Stillinger-Weber (force field) predicts that Hg6S2Te3Se (P1) has a transverse speed of sound in a polycrystal of 1.449 km/s and an elastic Debye temperature of 156.7 K.

PET-MAD-S 1.6 (machine-learned potential) gives orthorhombic Ca4Ag3AuP4 (Imm2, no. 44) a transverse speed of sound in a polycrystal of 2.623 km/s and an elastic Debye temperature of 315.6 K.

PBEsol predicts that monoclinic BaAgAuF6 (C2, no. 5) has a transverse speed of sound in a polycrystal of 1.280 km/s and an elastic Debye temperature of 167.0 K.

PBEsol predicts that Mg2BeSe3 (Cc) has a transverse speed of sound in a polycrystal of 2.484 km/s and an elastic Debye temperature of 292.9 K.

PET-MAD-S 1.6 (machine-learned potential) gives triclinic Na2LiInBr2Cl4 (P1, no. 1) a transverse speed of sound in a polycrystal of 1.735 km/s and an elastic Debye temperature of 192.8 K.

PET-OMAD-S (machine-learned potential) predicts that orthorhombic ordered CaZn2Al1.5Ga0.5 (C222, no. 21) has a transverse speed of sound in a polycrystal of 2.932 km/s and an elastic Debye temperature of 366.1 K.

PBEsol gives monoclinic MgCu2GeTeSe3 (Cm, no. 8) a transverse speed of sound in a polycrystal of 2.049 km/s and an elastic Debye temperature of 238.9 K.

PET-OMAD-S (machine-learned potential) gives tetragonal ordered Sn0.25Si0.75S2 (P-4, no. 81) a transverse speed of sound in a polycrystal of 2.211 km/s and an elastic Debye temperature of 255.7 K.

MACE-MPA-0 (machine-learned potential) gives orthorhombic Ta2VIr3Rh3Zn3 (Imm2, no. 44) a transverse speed of sound in a polycrystal of 2.555 km/s and an elastic Debye temperature of 349.4 K.

PET-MAD-S 1.6 (machine-learned potential) predicts that monoclinic Cd7S4TeSe2 (Cm, no. 8) has a transverse speed of sound in a polycrystal of 1.705 km/s and an elastic Debye temperature of 189.4 K.

HISS predicts that monoclinic Na3La3S3Te2Se (Cm, no. 8) has a transverse speed of sound in a polycrystal of 2.119 km/s and an elastic Debye temperature of 228.5 K.

PBEsol predicts that In3BiSb4O12 (P1) has a transverse speed of sound in a polycrystal of 1.788 km/s and an elastic Debye temperature of 224.0 K.